Formula  System  Functional  Remark  Bond strength (BDE, 0 K) [eV]
gas-phase dissociation BiPh2 → BiPh + Ph  -  r2SCAN-D4//ωB97X-D3(BJ)  not checked against measurements  2.05
the gas-phase dissociation GaMe2Cl → GaMe2 + Cl  -  B2GP-PLYP-D3(BJ)//ωB97X-D3(BJ)  not checked against measurements  4.70
gas-phase dissociation V(NEtMe)4 → V(NEtMe)3 + NEtMe  -  B2GP-PLYP-D3(BJ)//ωB97X-D3(BJ)  not checked against measurements  3.27
gas-phase dissociation In(iPr-fmd)2 → In(iPr-fmd) + iPr-fmd  iPr-fmd: N,N'-diisopropylformamidinato  B2GP-PLYP-D3(BJ)//ωB97X-D3(BJ)  not checked against measurements  1.64